Q: What does DFT-LDA give for the neutral Ga_Al defect in tetragonal Ga₂Al (space group P4/mmm, No. 123) (54-atom cell)?
A: The density of states within about 0.4 eV of the Fermi level is 0.379 states/eV per atom.

Q: What does DFT (PBEsol) give for the half-Heusler HfPtPb (110) surface (9.1 Å film)?
A: The work function is 4.25 eV.